Computed values

- monoclinic VAs3O9 (#9): r2SCAN+U elastic stiffness C44 35.9 GPa, elastic stiffness C55 36.0 GPa, elastic stiffness C66 44.7 GPa, elastic stiffness C15 -13.4 GPa, elastic stiffness C25 -2.6 GPa, elastic stiffness C35 -0.4 GPa
- hexagonal PrAgPb (#186): r2SCAN meta-GGA intraband plasma frequency 1.58 eV, rms electron group velocity at EF 4.30 ×10⁵ m/s, ρλ 104 ×10⁻¹⁶ Ω m², minimum plasma energy ħω_p 1.10 eV, highest plasma frequency ωp in any direction 1.77 eV, product of resistivity and electron mean free path along the most favourable axis 88.6 ×10⁻¹⁶ Ω m²
- Sr3CaU2N6 (C2/m): HSE06 hybrid DFT calculated VBM–CBM gap 1.92 eV
- tetragonal ordered Mg0.5Zn0.5Te (#122): GW (G0W0 from r2SCAN) calculated VBM–CBM gap 3.31 eV
- tetragonal Pt9In2Ga (#123): r2SCAN meta-GGA intraband plasma frequency 4.13 eV, rms electron group velocity at EF 3.77 ×10⁵ m/s, ρλ 11.9 ×10⁻¹⁶ Ω m², minimum plasma energy ħω_p 3.44 eV, highest plasma frequency ωp in any direction 4.43 eV, product of resistivity and electron mean free path along the most favourable axis 10.4 ×10⁻¹⁶ Ω m²
- tetragonal Sr2AgSn8 (#123): r2SCAN meta-GGA optical dielectric constant (real part, 633 nm) -24, imaginary permittivity ε″ at 633 nm 17
- monoclinic HfCoP (#11): r2SCAN meta-GGA cell volume per atom 13.4 Å³ per atom
- tetragonal KTl4F5 (#87): r2SCAN meta-GGA main component Vzz of the EFG tensor at K 0.079 ×10²¹ V/m², asymmetry parameter η of the K EFG tensor 0.00, size of the K NMR quadrupolar coupling CQ 0.115 MHz, highest zero-field quadrupole resonance frequency of the K nuclei 0.058 MHz, main component Vzz of the EFG tensor at Tl 14.3 ×10²¹ V/m², asymmetry parameter η of the Tl EFG tensor 0.90
- monoclinic Mn2Pd6Pt (#12): r2SCAN meta-GGA logarithmic volume derivative of the magnetic moment 0.33, K 170 GPa
- tetragonal ZnAu2I4 (#121): r2SCAN+rVV10 Au 5d electron count per atom (filled states) 9.8, gold 5d band centre (filled states only, valence band top at zero) -2.91 eV, Zn 3d electron count per atom (filled states) 10, zinc 3d band centre (filled states only, valence band top at zero) -7.23 eV, I 5p electron count per atom (filled states) 5.4, iodine 5p band centre (filled states only, valence band top at zero) -3.01 eV
- Ba2InAlO5 (Imma): r2SCAN meta-GGA Ba 5p electron count per atom (filled states) 5.9, barium 5p band centre (filled states only, valence band top at zero) -11.08 eV, In 5s electron count per atom (filled states) 0.6, indium 5s band centre (filled states only, valence band top at zero) -5.35 eV, In 5p electron count per atom (filled states) 0.8, indium 5p band centre (filled states only, valence band top at zero) -3.34 eV
- tetragonal La2Pd3CuP4 (#115): r2SCAN meta-GGA dNN(Pd–P) 2.41 angstrom, dNN(Cu–P) 2.49 angstrom, dNN(La–P) 3.20 angstrom